r²SCAN with HSE06's shift run on melt-quenched amorphous Se-Sb-Te (40 at.% Sb and 8 at.% Te, balance Se) (remark: a learned potential made the glass; this method failed a lab check: Tauc gap, between like materials) finished: computed Eg (Tauc) = 1.25 eV
a learned potential run on melt-quenched amorphous S-Ge-Ga (32.5 at.% Ge and 15 at.% Ga, balance S) finished: mass density ρm = 3.516 g/cm^3, number density = 41.60 atoms/nm³, average coordination number = 3.048
r²SCAN with HSE06's shift run on amorphous B43Al29Si28 oxide (remark: a learned potential made the glass) finished: computed Eg (Tauc) = 7.06 eV, index of refraction at 633 nm = 1.505
r²SCAN with HSE06's shift run on melt-quenched amorphous As4Sb3Te3 (remark: a learned potential made the glass) finished: index of refraction at 1550 nm = 5.301
HSE06 run on amorphous Ga15Te85 (remark: a learned potential made the glass) finished: computed bandgap without tail states = 1.15 eV
r²SCAN+rVV10 run on melt-quenched amorphous zinc silicon tungsten oxide (Si/(Zn+Si+W) = 0.3, W/(Zn+Si+W) = 0.18) (remark: a learned potential made the glass) finished: material density = 4.760 g/cm^3, E = 63.0 GPa, average cation coordination number = 4.32, mean bond length = 1.850 Å, formation energy E_f = -2.22 eV/atom
r²SCAN run on a-Ca-Zr-Zn (20 at.% Zr and 12 at.% Zn, balance Ca) (remark: a learned potential made the glass) finished: material density = 2.524 g/cm^3, average coordination number = 12.1, mean bond length = 3.650 Å, formation energy E_f = 0.0813 eV/atom
r²SCAN+rVV10 run on amorphous B64C31N5 at 2.525 g/cm³ (remark: a learned potential made the glass) finished: E = 354 GPa, average coordination number = 4.46, mean bond length = 1.665 Å, formation energy E_f = 0.183 eV/atom, scalar pressure = 2.3 GPa
r²SCAN with HSE06's shift run on melt-quenched amorphous Si2Te5S3 (remark: a learned potential made the glass) finished: index of refraction at 1550 nm = 3.187
r²SCAN with HSE06's shift run on amorphous Hf55Lu40Si5 oxynitride with 50% N (remark: a learned potential made the glass) finished: computed Eg (Tauc) = 3.29 eV, index of refraction at 633 nm = 2.360
r²SCAN with HSE06's shift run on melt-quenched amorphous Se-Ge-As (45 at.% Ge and 6 at.% As, balance Se) (remark: a learned potential made the glass; this method failed a lab check: Tauc gap, between like materials) finished: computed Eg (Tauc) = 0.897 eV
r²SCAN run on melt-quenched amorphous silicon potassium aluminum germanium oxide (K/(Si+K+Al+Ge) = 0.18, Al/(Si+K+Al+Ge) = 0.13, Ge/(Si+K+Al+Ge) = 0.12) (remark: a learned potential made the glass) finished: static dielectric constant = 5.23
r²SCAN+rVV10 run on amorphous Si5Te49Se46 (remark: a learned potential made the glass) finished: material density = 4.967 g/cm^3, E = 14.7 GPa, average coordination number = 2.22, mean bond length = 2.578 Å, formation energy E_f = 0.0285 eV/atom
r²SCAN run on melt-quenched amorphous titanium niobium oxide (Nb/(Ti+Nb) = 0.32) (remark: a learned potential made the glass) finished: static dielectric constant = 28.3
r²SCAN+rVV10 run on amorphous As5Te58Se37 (remark: a learned potential made the glass) finished: material density = 5.270 g/cm^3, E = 17.6 GPa, average coordination number = 2.22, mean bond length = 2.655 Å, formation energy E_f = 0.0959 eV/atom
r²SCAN+rVV10 run on melt-quenched amorphous silicon boron oxide (B/(Si+B) = 0.33) (remark: a learned potential made the glass) finished: material density = 2.129 g/cm^3, E = 51.2 GPa, average cation coordination number = 3.65, mean bond length = 1.551 Å, formation energy E_f = -2.84 eV/atom